First-principles data

[r2SCAN] orthorhombic In₆AlAsSb₆ (#44): atomic volume = 33.2 Å^3/atom
[SevenNet-l3i5 (machine-learned potential)] tetragonal ZrGeSb (#129), +1% uniaxial strain along [001]: minimum optical phonon frequency ω_min at the Γ point (imaginary modes negative) = 50.39 1/cm
[r2SCAN] triclinic RbLi₂InBr₄Cl₂ (#2): relative permittivity εr (electronic contribution, averaged over directions) = 2.735, long-wavelength index of refraction (isotropic average) = 1.654
[HSE06@PBE] trigonal ZnCd₂SeTe₂ (#156): theoretical direct gap Eg,dir = 0.764 eV
[MACE-MPA-0 (machine-learned potential)] monoclinic Ga₃AlSb₂PN (#6) (remark: doubtful: it relaxed to a cell whose proportions differ from the given one's by over 8%): Voigt–Reuss–Hill shear modulus = 23.70 GPa, aggregate Young's modulus Y (VRH) = 62.80 GPa, highest Gamma-point phonon wavenumber of the calculated cell = 428.2 1/cm, mixing energy relative to Ga₃AlSb₃N and Ga₃AlP₃N in the Pmm2 structure = 20.08 meV per atom, VRH Poisson's ratio = 0.325, longitudinal sound velocity vl (polycrystalline) = 4.214 km/s
[r2SCAN] tetragonal TaNbCu₃Al₃ (#99), -3% biaxial strain in the (001) plane: lattice parameter a = 3.730 Å, c lattice constant = 8.174 Å, ρ_calc = 7.966 g/cm³, mean nearest-neighbour distance = 2.602 Å, minimum distance from Cu to its nearest neighbors = 2.546 Å, maximum distance from Cu to its first-shell neighbors = 2.960 Å
[SevenNet-0 (machine-learned potential)] rhombohedral MgZn₄O₅ (#166): atomic volume = 10.1 Å^3/atom
[PBEsol] triclinic TiGe₃N₄O₂ (#1) (remark: doubtful): hole conductivity effective mass (directional harmonic mean) = 4.622 mₑ